Computed values

Task: estimate the r2SCAN meta-GGA result for NbTa2B2 (P4/mbm, #127).
Answer: V/N 13 A^3/atom

Task: estimate the r2SCAN+rVV10 result for NpAg2Tl2Se4 (C2/m, #12).
Answer: energy separation to the next valence band of the same spin 0.21 eV

Task: estimate the r2SCAN meta-GGA result for Pt2Nb3Ta3 (R32, #155).
Answer: modulus of rigidity 99.9 GPa, Young's modulus 262 GPa, ν 0.31, crystallographic density Dx 14.6 g/cm³, inverse volume compressibility 227 GPa and elastic anisotropy (universal index) 0.66

Task: estimate the r2SCAN+rVV10 result for PuAgCsBr5 (C2/c, #15).
Answer: effective mass mn* for electrons 5° away from the c axis 18 mₑ and electron effective mass along b 27 mₑ

Task: estimate the r2SCAN+rVV10 shifted to the HSE06 gap result for C20H10F10 (P-1, #2).
Answer: n(0) 1.93, high-frequency dielectric constant 3.73, optical constant n at 589 nm 2.43, long-wavelength birefringence 0.943, birefringence at 589 nm 1.982 and photon energy at which the direct absorption coefficient reaches 1 μm⁻¹ 2.38 eV

Q: What does r2SCAN meta-GGA give for Zn6Cu5Ni (Cmmm, #65)?
A: The interband imaginary permittivity ε″ at 0.5 eV is 56, the interband imaginary permittivity ε″ at 0.75 eV is 15, the interband imaginary permittivity ε″ at 1 eV is 7.6, the interband imaginary permittivity ε″ at 1.25 eV is 4.8, the interband imaginary permittivity ε″ at 1.5 eV is 4.0 and the interband imaginary permittivity ε″ at 2 eV is 6.7.

Task: estimate the r2SCAN meta-GGA result for Ga4PdRu2La (R-3m, #166).
Answer: abs(CQ) for Ru 6.53 MHz, highest nuclear quadrupole resonance frequency of ruthenium 1.96 MHz, main component Vzz of the EFG tensor at Pd -0.54 ×10²¹ V/m², asymmetry parameter of the electric field gradient at Pd 0.00, abs(CQ) for Pd 8.63 MHz and highest nuclear quadrupole resonance frequency of palladium 2.59 MHz

Q: What does r2SCAN meta-GGA give for ZrCo8Zn3 (P3m1)?
A: The smallest cobalt–cobalt separation d_min is 2.31 angstrom, the shortest Co–Zn bond length is 2.68 angstrom and the shortest Zr–Co bond length is 2.79 angstrom.

Task: estimate the r2SCAN meta-GGA result for ZnNiLa (C2/m, #12).
Answer: modulus of rigidity 19.1 GPa, Young's modulus 52.5 GPa, ν 0.37, crystallographic density Dx 7.31 g/cm³, inverse volume compressibility 66.3 GPa and elastic anisotropy (universal index) 1.5

Task: estimate the r2SCAN+rVV10 result for ULa2Ba3P6 (C2/m, #12).
Answer: hull distance 43 meV per atom, cohesive energy 4.94 eV atom⁻¹, crystallographic density Dx 5.25 g/cm³ and heat of formation with spin-orbit effects included -1.418 eV atom⁻¹

Q: What does r2SCAN+rVV10 give for C3H5NS2 (P-1, #2)?
A: The effective hole mass 16° away from the [1−11] direction is 1.0 mₑ, the effective hole mass 10° away from the [1−1−1] direction is 1.1 mₑ and the effective hole mass 16° away from the [110] direction is 3.7 mₑ.

Q: What does HSE06 hybrid DFT give for Si2C3H6Cl4 (P-1)?
A: The computed bandgap energy is 6.6 eV.

Q: What does r2SCAN+U+rVV10 give for Cr2KCs3Br9 (P-3m1, #164)?
A: The formation enthalpy is -1.5 eV atom⁻¹.

Task: estimate the r2SCAN meta-GGA result for Y2CaSi2 (P4/mbm, #127).
Answer: avg. Bader charge (Ca) 1.24 e, avg. Bader charge (Y) 1.38 e and avg. Bader charge (Si) -1.85 e

Task: estimate the r2SCAN+rVV10 result for C16H20CoO10 (P-1).
Answer: θCW -2.4 K

Task: estimate the r2SCAN+rVV10 result for Mn2Te3 (C2/m, #12).
Answer: shortest Mn–Te bond length 2.74 angstrom

Task: estimate the r2SCAN meta-GGA result for Y4PTeS2 (P2/m, #10).
Answer: V/N 24 A^3/atom

Task: estimate the r2SCAN meta-GGA result for Ti2Ru5SiB2 (P4/mbm).
Answer: real permittivity ε′ at 633 nm 16 and Im(ε) at 633 nm 29

Task: estimate the r2SCAN meta-GGA result for Sc5MnIr6 (Immm).
Answer: number of electrons in occupied 3d states per Sc atom 1.9, occupied Sc 3d band centre relative to EF -2.87 eV, number of electrons in occupied 3d states per Mn atom 5.5, occupied Mn 3d band centre relative to EF -2.89 eV, number of electrons in occupied 5d states per Ir atom 8.1 and occupied Ir 5d band centre relative to EF -2.88 eV

Task: estimate the r2SCAN + SOC result for C9H11AlO2Se (P-1).
Answer: spin-splitting energy ΔE (VB) 0.00 meV, spin-splitting coefficient αVB 0.00 eV Å, SOC-induced conduction-band spin splitting 0.00 meV and conduction band spin splitting parameter αc 0.00 eV Å

Q: What does r2SCAN+U shifted to the HSE06 gap give for V3NbMn2O12 (P1, #1)?
A: The n(0) is 2.37, the high-frequency dielectric constant is 5.60, the optical constant n at 589 nm is 2.54, the long-wavelength birefringence is 0.263, the birefringence at 589 nm is 0.350 and the photon energy at which the direct absorption coefficient reaches 1 μm⁻¹ is 2.54 eV.

Task: estimate the r2SCAN meta-GGA result for InNiTm (P-62m, #189).
Answer: real permittivity ε′ at 633 nm 1.4 and Im(ε) at 633 nm 17

Task: estimate the r2SCAN meta-GGA result for ε-iron carbide.
Answer: crystallographic density Dx 7.33 g/cm³
Measurements on Fe3C (cohenite, Pnma) find a density of 7.729 g/cm³.

Task: estimate the r2SCAN+rVV10 result for chalcopyrite silver indium selenide.
Answer: modulus of rigidity 12.2 GPa, Young's modulus 34.1 GPa, ν 0.39, crystallographic density Dx 5.72 g/cm³, inverse volume compressibility 53.8 GPa and elastic anisotropy (universal index) 1.0
In experiments on AgInSe2 (I-42d), the density is 5.81 g/cm³ (chalcopyrite, X-ray) and the bulk modulus is 42 GPa (chalcopyrite).